Calculated properties

| formula | space group | system | method | remark | result |
|---|---|---|---|---|---|
| bare RuAl(110) | - | O atom (in CO; bonded to C) of reacted Cr(CO)6 (split into C5CrO5 (on Al and Ru) and CO (on Al and Ru)), coverage 1.00 per nm² | RPBE ΔSCF on r2SCAN+rVV10 geometries | not checked against measurements; other products may be lower | O 1s binding energy shift relative to O bonded to C in gas-phase Cr(CO)₆ (work function of the adsorbate-free surface added) -4.36 eV |
| dissociation of adsorbed CCHCHC to adsorbed CHCHC and C on the Ir(111) surface with atomic oxygen preadsorbed at a coverage of 3.9 nm⁻² | - | A = 1.03 nm² | optB88-vdW//rev-vdW-DF2 | not checked against measurements | reaction energy E_rxn, non-interacting separate adsorbates 0.86 eV |
| isolated neutral He–Ca diatomic system | - | lowest-energy state found, μ > 0 for Ca(δ+) polarity | scalar-relativistic r2SCAN | - | μ(R = 0.6 Å) 2.51 D; μ(R = 0.7 Å) 3.06 D; μ(R = 0.8 Å) 3.20 D; μ(R = 0.9 Å) 2.88 D; μ(R = 1 Å) 2.20 D; μ(R = 1.1 Å) 1.36 D |
| SiHCl(ads) → SiH(ads) + Cl(ads) on Si-terminated NbSi₂(101̄2) | - | - | r2SCAN+rVV10//rev-vdW-DF2 | not checked against measurements | reaction energy E_rxn, non-interacting separate adsorbates -0.61 eV |
| amorphous InGaZnO₄ | - | O atom (neighbours Ga at 1.93 Å (which has 5 O), Zn at 2.15 Å (4 O), In at 2.23 Å (6 O), In at 2.23 Å (4 O); 2.47 Å from the defect) at an O vacancy (charge +2; the missing O was bonded to 1 In, 1 Ga and 1 Zn; nearest metals Ga at 2.1 Å, Zn at 2.1 Å, In at 2.5 Å, Ga at 3.0 Å and Zn at 3.4 Å) | r2SCAN with half a core hole | such values missed their lab check; a learned potential made the glass | ΔE_onset (O K-edge XAS, relative to the same atom without the defect) 0.05 eV; defect-induced shift of the same atom's O K-edge absorption centroid -0.07 eV |
| 4H-SiC(0001) surface with each topmost Si atom terminated by one H | - | band of the umbrella of CH3 bonded to Si (3 modes per cell) at the reacting site after the step Si-H* + SiMe3(NMe2) → Si-SiMe3* + HNMe2, simulation cell of 1.0 nm² | r2SCAN+rVV10 | not checked against measurements; the product may have lower forms | out-of-plane IR intensity per cell 7.7 km/mol |
| O vacancy next to 2 substitutional N on 2 neighboring O sites, near the interface of amorphous Al₂O₃ on amorphous InGaZnO₄ | - | a-Al₂O₃ side of interface 1, d = 0.6 Å | TASK | one site in one model; a metastable level in HSE06; includes a wider rearrangement of the stack; the same calculation in HSE06 missed its lab check | +2/+1 trap level above the valence band edge of amorphous InGaZnO₄ 0.74 eV; +1/0 trap level above the valence band edge of amorphous InGaZnO₄ 0.63 eV |
| Ge at the Σ9 (114)[1-10] symmetric tilt grain boundary in bcc Mo | - | one solute atom per 0.84 nm² | DFT (PBEsol) | the same calculation in r2SCAN missed its lab check | E_seg at the most favorable segregation site, relative to a substitutional site in bulk Mo (negative if bound) -1.06 eV |
| boron on Si sites in the tetragonal WSi₂(110) / N-terminated TiN(111) coincidence interface | - | solute coverage 1 atom per 0.71 nm², 4:9 coincidence cell, 0.2° rotation, TiN strained 1.2% and 0.4% | DFT (PBEsol) | not checked against measurements; an idealized interface, with no sites tried inside the TiN | solute binding energy at the most stable site relative to a substitutional site in bulk WSi₂, negative if bound -1.32 eV |
| gas-phase ion-pair formation e⁻ + InMe2(OPh) → InMe2⁺ + OPh⁻ + e⁻ | - | - | r2SCAN-D4//ωB97X-D3(BJ) | not checked against measurements | thermochemical threshold at 0 K 6.45 eV |
| AlSb | F-43m | Si on Al's site, charge +1, no free-carrier scattering, 1e20 defects/cm³, 300 K, relaxation-time approximation | PBEsol (partly with r2SCAN force constants) + T-matrix and Boltzmann transport | the same calculation in r2SCAN missed its lab check on dopants that give free carriers; the defect's scattering is probably a little low | phonon frequency at 50% thermal conductivity accumulation 1.2 THz; phonon mean free path (MFP) at which cumulative κ reaches 50% of the total 570 nm |
| gas-phase dissociative ionization e⁻ + Ru(allyl)Br(CO) → Ru(allyl)(CO) + Br⁺ + 2 e⁻ | - | - | PBE0-D3(BJ)//ωB97X-D3(BJ) | not checked against measurements | thermochemical threshold at 0 K 15.22 eV |
| isolated neutral Ti–Ga diatomic system | - | ΔE = E_pair − ΣE_atom, lowest electronic state identified | scalar-relativistic LDA | not checked against measurements | potential energy of interaction with the atoms 0.6 Å apart 626.5 eV; potential energy of interaction with the atoms 0.7 Å apart 364.5 eV; potential energy of interaction with the atoms 0.8 Å apart 226.3 eV; potential energy of interaction with the atoms 0.9 Å apart 144.4 eV; potential energy of interaction with the atoms 1 Å apart 92.16 eV; potential energy of interaction with the atoms 1.1 Å apart 58.75 eV |
| gaseous Hf(OMe)3(SMe) | - | name: (methanethiolato)trimethoxohafnium | binary-encounter-Bethe (BEB) theory on Hartree-Fock orbitals with an ωB97M-V threshold | not checked against measurements; Hartree-Fock's electronic state may differ from DFT's | maximum total electron ionization cross section σ_max 23.1 Å²; position of the maximum in the electron ionisation cross-section 78 eV |
| thermal atomic layer deposition of RuSi from sequential pulses of RuH₂(PF₃)₄ and then SiH₃N(CH₃)₂ on the Ru/Si-terminated (110) surface of CsCl-type RuSi | - | doses: 10 Pa for 2 s then 100 Pa for 10 s, with 5 s purges | a mean-field microkinetic model on r2SCAN+rVV10//rev-vdW-DF2 (worse than guessing on published processes) | this model missed its lab check; growth from the precursor alone may be false; saturation is unsure, as dense layers rebuild the surface; no growth of RuSi, with solid C favoured; that may be false, as this functional puts deposition too far uphill | net Ru atom uptake per ALD cycle at 300 °C 0.00 atoms/nm²; net Si atom uptake per ALD cycle at 300 °C 0.0065 atoms/nm² |
| alpha-quartz silicon dioxide | P3₂21, trigonal | Ge-vacancy pair (Ge_Si–Va_O), charge -1, spin 1/2, about C1 symmetry, nucleus: Ge with 3 O at 1.84 to 1.87 Å and 1 Si at 2.62 Å, part of the defect and with the most spin | r2SCAN on HSE06 geometries | a lower, rearranged state exists; the isotropic part lacks core polarization | isotropic ⁷³Ge hyperfine constant -482 MHz; ⁷³Ge axial hyperfine parameter b (defined by A∥ = a + 2b) -11.1 MHz |
| hydrogen interstitial near the heterointerface of an amorphous ZrO₂ film on amorphous SiO₂ | - | within amorphous SiO₂, 1.3 Å off interface 1, attached to 1 O in charge state q = +1, to 1 Si in charge state q = -1 | hybrid DFT (HSE06) | one site in one model; its depth differs with its charge; this method missed its lab check; includes rebonding | mass-weighted atomic displacement on charge capture or emission, ΔQ (+1/-1) 12.1 amu^½ Å |
| clean (111) surface of copper | - | (cyclopentadienyl)tris(dimethylamido)hafnium adsorbed on a full inhibitor layer of 1,3-dimethylimidazol-2-ylidene (bound by IMe → C5H7N2* + ½ H2; 3.4 per nm²), less one molecule per cell,, supercell area of 1.48 nm² | transition-state theory on rev-vdW-DF2//r2SCAN+rVV10 | not checked against measurements; with estimated vibrations | Arrhenius Ea for molecular desorption at 250 °C 0.65 eV; log10 of the first-order rate constant for molecular desorption in s⁻¹ at 150 °C 11.3; log10 of the first-order rate constant for molecular desorption in s⁻¹ at 250 °C 12.8 |
| t-hafnium dioxide | - | Hf-site Al | DD-RSH-CAM | - | nearest-neighbour distance dNN of Al (neighbour: O), charge +1 1.80 Å; off-centre displacement of the Al atom at charge +1 0.58 Å; nearest-neighbour distance dNN of Al (neighbour: O), charge -1 1.82 Å; off-centre displacement of the Al atom at charge -1 0.00 Å |
| amorphous Ga-Zn oxide (Ga:Zn = 2:1) | - | Ga atom (with a share of the trapped electrons; neighbours O at 1.89 and 1.90 Å; H at 1.58 Å; nearest metal Ga at 2.40 Å; 1.3 Å from the defect) at an O vacancy holding one H (charge -1; as H on metal; the missing O was bonded to 2 Ga and 1 Zn; nearest metals Ga at 1.3 Å, Ga at 2.0 Å, Zn at 2.1 Å, Ga at 3.1 Å and Ga at 3.3 Å) | LAK ΔSCF on r2SCAN geometries | not checked against measurements; a learned potential made the glass; metals trap two of the electrons, and in HSE06 such forms are almost never as stable as charge +1; without the cell's charged background, about 0.2 eV higher per unit of positive charge | Ga 2p core-level shift (CLS) from the mean Ga binding energy in the pristine film -0.35 eV |
| bare silicon (100) with p(2×2) dimer buckling | - | one impact of a neutral 12 eV He atom, incident along the normal, aimed at a point 0.1 Å from the middle of the widest gap between the top atoms, on a line that passes 2.00 Å from Si 1.4 Å below the top and 0.10 Å from Si 2.7 Å below the top, slab at 0 K, depths below the host's highest atom, negative above it | r2SCAN molecular dynamics | one trajectory, not a mean | E_kin of the slab at 19.4 fs 3.28 eV; E_kin of the slab at 23 fs 2.84 eV; E_kin of the slab at 26.4 fs 2.22 eV; E_kin of the slab at 29.8 fs 1.79 eV; E_kin of the slab at 33.2 fs 1.58 eV; E_kin of the slab at 36.5 fs 1.51 eV |
| Pb-doped polar orthorhombic Hf₀.₅Zr₀.₅O₂ (Pca2₁) with Pb on 9.38% of cation sites and charge-compensating vacancies on 4.69% of O sites | - | 0 GPa, Zr₁₅Hf₁₄Pb₃O₆₁ quasirandom supercell, single configuration | r2SCAN+rVV10 | not checked against measurements | ⟨ε∞⟩ 5.06 |
| an O vacancy near the interface of HfO2 on Si(001) | - | 1.1 Å into the amorphous HfO2 from interface 1, the upper (001) face of Si against HfO2, total charge +1, reaction: H in the O vacancy → the vacancy + H on a nearby anion | r2SCAN + transition-state theory with a kT/h prefactor | one path at one site in one model; not checked against measurements | log10 of the zero-point-energy-corrected forward reaction frequency in Hz (s⁻¹) at 125 °C -5.4; log10 of the zero-point-energy-corrected forward reaction frequency in Hz (s⁻¹) at 400 °C 2.3 |
| ruthenium metal (Ru) | P6₃/mmc, hexagonal | C bound to a monovacancy, C coordinated by 5 Ru, vacancy formation energy included, C referenced to diamond | RPBE on rescaled r2SCAN geometries | not checked against measurements | solution energy without ZPE correction 3.25 eV |